Calculated properties

hydroxylated (101) face of α-cristobalite SiO2 with 4.9 OH nm⁻² present as single silanols, band of the Si-Si stretch of Si bonded to three Cl and Si (mixed with the symmetric Si-Cl stretch of Cl bonded to Si; one mode per cell) at the reacting site after the step O-SiMe3* + Si2Cl6 → O-Si(SiCl3)Cl2* + SiMe3Cl (earlier: SiMe3(NMe2) binds at O-H and loses NMe2 as HNMe2; SiCl3 = trichlorosilyl), computational cell 1.6 nm² in area by PBEsol (remark: such values missed their lab check in r2SCAN+rVV10; the product may have lower forms) => band position (harmonic approximation) 607 cm^-1
silicon, Li(i)-Pt(Si) pair, charge -1, Cs symmetry, local vibrational mode: the only one, mainly a stretch of Si-Li by HSE06 at r²SCAN's lattice (remark: the ground state's spin is unsure) => harmonic frequency calculated in the 64-atom host supercell with one k-point 540 cm^-1
amorphous InGaZnO4 with 6.9 OH/nm², band of the bend of OH bonded to Ga and In (the 2nd highest in wavenumber of 4 such; one mode per cell) at the reacting site before the step O-H* + WF6 → O-WF5* + HF, computational cell 1.2 nm² in area by rev-vdW-DF2 (remark: such values missed their lab check in r2SCAN+rVV10; one small patch, and a learned potential made the glass) => band position (harmonic approximation) 918 cm^-1
zinc-blende InP [F-43m], N on P's site next to a vacancy of P, charge +1, C1 symmetry, local vibrational mode: the highest of 3, mainly a stretch of In-N by RPBE at r²SCAN's lattice (remark: the structure may be metastable in r2SCAN) => harmonic frequency calculated in the 64-atom host supercell with one k-point 488 cm^-1
clean Mo(110) surface, band of the antisymmetric Mo-O stretch of O bonded to three Mo (the lower in wavenumber of 2 such; one mode per cell) at the reacting site after the step OH* → O* + H* (earlier: OH is adsorbed alone), computational cell 1.1 nm² in area by PBEsol (remark: such values missed their lab check in r2SCAN+rVV10; the product may have lower forms) => band position (harmonic approximation) 364 cm^-1
β-Si3N4(0001) with 6.0 NH2 and 6.0 NH per nm², band of the wag of CH2 bonded to C and Ru (the higher in wavenumber of 2 such; one mode per cell) at the reacting site after the step Ru(dmbd)(CO)3 → Ru(dmbd)(CO)2* + CO (dmbd = 2,3-dimethylbutadiene), 1.5 nm² cell by rev-vdW-DF2 (remark: such values missed their lab check in r2SCAN+rVV10; the product may have lower forms) => band position (harmonic approximation) 959 cm^-1
fluorite calcium fluoride, H(i), charge -1, Oh symmetry, local vibrational mode: the only one, 3-fold degenerate by RPBE at r²SCAN's lattice => harmonic wavenumber ν̃ 943 cm^-1
aluminum nitride, Ca(Al)-C(N) pair, charge +4, C1 symmetry, local vibrational mode: the only one, mainly a stretch of N-C by r²SCAN => harmonic wavenumber ν̃ 2155 cm^-1, vibrational frequency in the harmonic approximation with the defect's C labelled as ¹³C rather than ¹²C 2107 cm^-1, harmonic wavenumber after ¹⁴N → ¹⁵N isotope substitution at an N site 1.17 Å from the defect C atom 2125 cm^-1